- otherwise H-saturated Si(110), reaction SnH4(g) → SnH3* + H* (dissociative adsorption) at two bonded surface atoms (bare Si and bare Si), 1.25 nm² cell: r²SCAN+rVV10 (remark: this method missed its lab check on barriers) E$_{a}$ (relative to the adsorbed state) 0.09 eV, apparent activation energy (TS relative to the separated reactants) -0.52 eV, reverse barrier 2.18 eV
- amorphous SiO$_{2}$ slab terminated by 4.1 F per nm², reaction F* + HfCp(NMe2)3 → NMe2* + Hf(C5H5)F(NMe2)2 (HfCp(NMe2)3 = (cyclopentadienyl)tris(dimethylamido)hafnium), 1.45 nm² cell: HSE06-D3(BJ)//r²SCAN+rVV10 (remark: r2SCAN+rVV10 missed its lab check on barriers; a higher saddle may lie on the way; a lower path may exist; one patch of a glass that a learned potential made; the slab has a lower form) activation energy E$_{a}$ referenced to the adsorbed state -0.01 eV, apparent barrier (transition state vs. separated reactants) -0.91 eV, largest local barrier along the path, from an on-path minimum 0.09 eV